{"compound": "Pd₁₂AgBi₃", "space_group": "P4/mmm", "method": "DFT-r2SCAN", "crystallographic density Dx [g cm⁻³]": 12.41, "energy relative to the most stable decomposition products [meV atom⁻¹]": 2, "crystal binding energy relative to isolated atoms [eV/atom]": 3.87, "DOS at EF [per eV per atom]": 0.31}
{"compound": "KMgSb", "space_group": "P4/nmm", "method": "r2SCAN+rVV10", "crystallographic density Dx [g cm⁻³]": 3.27, "energy relative to the most stable decomposition products [meV atom⁻¹]": -127, "crystal binding energy relative to isolated atoms [eV/atom]": 2.58}
{"compound": "AuCu3-type GdSn₃", "method": "DFT-r2SCAN", "crystallographic density Dx [g cm⁻³]": 8.19, "energy relative to the most stable decomposition products [meV atom⁻¹]": 46, "crystal binding energy relative to isolated atoms [eV/atom]": 3.87, "DOS at EF [per eV per atom]": 0.58}
{"compound": "ordered Hg₀.₂₅Zn₀.₇₅Se", "space_group": "P-43m", "method": "DFT-r2SCAN", "crystallographic density Dx [g cm⁻³]": 6.10, "energy relative to the most stable decomposition products [meV atom⁻¹]": 17, "crystal binding energy relative to isolated atoms [eV/atom]": 2.56}
{"compound": "Ta₁₂V₃₆BC₁₂", "space_group": "Pm", "system": "without spin polarization", "method": "DFT-r2SCAN", "crystallographic density Dx [g cm⁻³]": 9.38, "crystal binding energy relative to isolated atoms [eV/atom]": 6.30, "DOS at EF [per eV per atom]": 0.535}
{"compound": "Cu7ZnCr8O32", "space_group": "P-1", "method": "r2SCAN+U", "crystallographic density Dx [g cm⁻³]": 4.23, "energy relative to the most stable decomposition products [meV atom⁻¹]": 5}
{"compound": "TiMn2Al5", "space_group": "P4/mmm", "method": "DFT-r2SCAN", "crystallographic density Dx [g cm⁻³]": 4.06, "energy relative to the most stable decomposition products [meV atom⁻¹]": 130, "crystal binding energy relative to isolated atoms [eV/atom]": 3.90, "DOS at EF [per eV per atom]": 0.44}
{"compound": "LaGe", "space_group": "Cmcm", "method": "DFT-r2SCAN", "crystallographic density Dx [g cm⁻³]": 6.52, "energy relative to the most stable decomposition products [meV atom⁻¹]": -11, "crystal binding energy relative to isolated atoms [eV/atom]": 4.85, "DOS at EF [per eV per atom]": 0.63}
{"compound": "Ca₃RuO₆", "space_group": "P2₁/c", "method": "DFT-r2SCAN", "crystallographic density Dx [g cm⁻³]": 4.17, "energy relative to the most stable decomposition products [meV atom⁻¹]": 8, "crystal binding energy relative to isolated atoms [eV/atom]": 5.37, "DOS at EF [per eV per atom]": 0.38}
{"compound": "BaZrO₃", "space_group": "I4/mcm", "method": "r2SCAN+rVV10", "crystallographic density Dx [g cm⁻³]": 6.23, "energy relative to the most stable decomposition products [meV atom⁻¹]": -54, "crystal binding energy relative to isolated atoms [eV/atom]": 7.02, "experiment": "BaZrO3 (perovskite type, Pm-3m): density 6.232 g/cm³ (X-ray cell volume)"}
{"compound": "TaNb₆Al", "space_group": "Pm-3", "method": "DFT-r2SCAN", "crystallographic density Dx [g cm⁻³]": 8.88, "energy relative to the most stable decomposition products [meV atom⁻¹]": -2, "crystal binding energy relative to isolated atoms [eV/atom]": 6.38, "DOS at EF [per eV per atom]": 0.86}
{"compound": "RuO2", "space_group": "P42/mnm", "method": "DFT-r2SCAN", "crystallographic density Dx [g cm⁻³]": 7.03, "energy relative to the most stable decomposition products [meV atom⁻¹]": -208, "crystal binding energy relative to isolated atoms [eV/atom]": 5.19, "DOS at EF [per eV per atom]": 0.38, "experiment": "density 6970 kg/m³ (tetragonal, 298 K), cohesive energy 5.02 eV per atom (heats of formation)"}
{"compound": "Ge₂SiO₆", "space_group": "Ibam", "method": "DFT-r2SCAN", "crystallographic density Dx [g cm⁻³]": 3.30, "energy relative to the most stable decomposition products [meV atom⁻¹]": 76, "crystal binding energy relative to isolated atoms [eV/atom]": 5.42}
{"compound": "Fe₉CoAl₄", "space_group": "R-3m", "method": "DFT-r2SCAN", "crystallographic density Dx [g cm⁻³]": 6.56, "energy relative to the most stable decomposition products [meV atom⁻¹]": 54, "crystal binding energy relative to isolated atoms [eV/atom]": 4.55, "DOS at EF [per eV per atom]": 0.67}
{"compound": "ellisite (Tl₃AsS₃)", "space_group": "R3m", "method": "DFT-r2SCAN", "crystallographic density Dx [g cm⁻³]": 6.72, "energy relative to the most stable decomposition products [meV atom⁻¹]": 6, "crystal binding energy relative to isolated atoms [eV/atom]": 2.95, "experiment": "density 7.04 g/cm³ (ellisite, X-ray density, X-ray diffraction)"}
{"compound": "Sr2Al2O5", "space_group": "Ima2", "method": "r2SCAN+rVV10", "crystallographic density Dx [g cm⁻³]": 4.63, "energy relative to the most stable decomposition products [meV atom⁻¹]": 34, "crystal binding energy relative to isolated atoms [eV/atom]": 6.11}
{"compound": "Pd₃Pt₄", "space_group": "Immm", "method": "DFT-r2SCAN", "crystallographic density Dx [g cm⁻³]": 17.23, "energy relative to the most stable decomposition products [meV atom⁻¹]": 14, "crystal binding energy relative to isolated atoms [eV/atom]": 5.03, "DOS at EF [per eV per atom]": 1.52}
{"compound": "Hf₅Ga₃", "space_group": "P6₃/mcm", "method": "DFT-r2SCAN", "crystallographic density Dx [g cm⁻³]": 11.74, "energy relative to the most stable decomposition products [meV atom⁻¹]": -13, "crystal binding energy relative to isolated atoms [eV/atom]": 5.55, "DOS at EF [per eV per atom]": 0.66}
{"compound": "PrY₃Bi₈Ta₄O₂₈", "space_group": "P2/m", "method": "DFT-r2SCAN", "crystallographic density Dx [g cm⁻³]": 8.34, "energy relative to the most stable decomposition products [meV atom⁻¹]": 63}
{"compound": "La₂Ga₆Al", "space_group": "P-3m1", "method": "DFT-r2SCAN", "crystallographic density Dx [g cm⁻³]": 6.50, "energy relative to the most stable decomposition products [meV atom⁻¹]": 34, "crystal binding energy relative to isolated atoms [eV/atom]": 3.74, "DOS at EF [per eV per atom]": 0.27}
{"compound": "PbSb₂Te₄", "space_group": "R-3m", "method": "r2SCAN+rVV10", "crystallographic density Dx [g cm⁻³]": 6.87, "crystal binding energy relative to isolated atoms [eV/atom]": 2.90}
{"compound": "Na₂MnSe₂", "space_group": "Ibam", "method": "DFT-r2SCAN", "crystallographic density Dx [g cm⁻³]": 3.58, "energy relative to the most stable decomposition products [meV atom⁻¹]": -11, "crystal binding energy relative to isolated atoms [eV/atom]": 3.28}
{"compound": "PrBi", "space_group": "Fm-3m", "method": "r2SCAN+rVV10", "crystallographic density Dx [g cm⁻³]": 8.38, "energy relative to the most stable decomposition products [meV atom⁻¹]": -239, "DOS at EF [per eV per atom]": 0.12}
{"compound": "CsPrCdTe₃", "space_group": "Cmcm", "method": "HSE06+D3", "crystallographic density Dx [g cm⁻³]": 5.83, "energy relative to the most stable decomposition products [meV atom⁻¹]": -7, "experiment": "density 5.515 g/cm³ (orthorhombic, calculated from X-ray cell)"}
{"compound": "Ti6O", "space_group": "P-31c", "method": "DFT-r2SCAN", "crystallographic density Dx [g cm⁻³]": 4.73, "energy relative to the most stable decomposition products [meV atom⁻¹]": -13, "crystal binding energy relative to isolated atoms [eV/atom]": 5.31, "DOS at EF [per eV per atom]": 0.53}
{"compound": "Ti₂NbSn", "space_group": "Cmcm", "method": "DFT-r2SCAN", "crystallographic density Dx [g cm⁻³]": 7.09, "energy relative to the most stable decomposition products [meV atom⁻¹]": -52, "crystal binding energy relative to isolated atoms [eV/atom]": 5.10, "DOS at EF [per eV per atom]": 0.88}
{"compound": "RhGeTe4", "space_group": "C2/m", "method": "r2SCAN+rVV10", "crystallographic density Dx [g cm⁻³]": 7.43, "energy relative to the most stable decomposition products [meV atom⁻¹]": 32, "crystal binding energy relative to isolated atoms [eV/atom]": 3.56, "DOS at EF [per eV per atom]": 0.44}
{"compound": "SrSn₃Se₄", "space_group": "Pm", "method": "DFT-r2SCAN", "crystallographic density Dx [g cm⁻³]": 5.49, "energy relative to the most stable decomposition products [meV atom⁻¹]": 32, "crystal binding energy relative to isolated atoms [eV/atom]": 3.61}
{"compound": "La₂Al₁₇", "space_group": "R-3m", "method": "DFT-r2SCAN", "crystallographic density Dx [g cm⁻³]": 3.50, "energy relative to the most stable decomposition products [meV atom⁻¹]": 23, "crystal binding energy relative to isolated atoms [eV/atom]": 3.81, "DOS at EF [per eV per atom]": 0.49}
{"compound": "Hf3SnC", "space_group": "Cmcm", "method": "DFT-r2SCAN", "crystallographic density Dx [g cm⁻³]": 12.17, "energy relative to the most stable decomposition products [meV atom⁻¹]": -26, "crystal binding energy relative to isolated atoms [eV/atom]": 6.71, "DOS at EF [per eV per atom]": 0.41}
{"compound": "GeSi2O6", "space_group": "C2/c", "method": "DFT-r2SCAN", "crystallographic density Dx [g cm⁻³]": 2.97, "energy relative to the most stable decomposition products [meV atom⁻¹]": 42, "crystal binding energy relative to isolated atoms [eV/atom]": 5.94}
{"compound": "PdBe₃", "space_group": "I4/mmm", "method": "DFT-r2SCAN", "crystallographic density Dx [g cm⁻³]": 5.64, "energy relative to the most stable decomposition products [meV atom⁻¹]": 72, "crystal binding energy relative to isolated atoms [eV/atom]": 4.18, "DOS at EF [per eV per atom]": 0.20}